Computed values

crystal	case	functional	remark	IR band intensity per simulation cell (electric field along the surface normal) [km/mol]
α-cristobalite SiO2(101) surface with 4.9 single silanol groups per nm²	band of the symmetric Si-N stretch of N bonded to two C and Si (mixed with the symmetric N-C stretch of CH3 bonded to N; one mode per cell) at the reacting site after the step O-SiMe3* + SiH(NMe2)3 → O-SiH(NMe2)2* + SiMe3(NMe2) (earlier: SiMe3(NMe2) binds at O-H and loses NMe2 as HNMe2), 1.6 nm² surface cell	rev-vdW-DF2	not checked against measurements; the product may have lower forms	0.6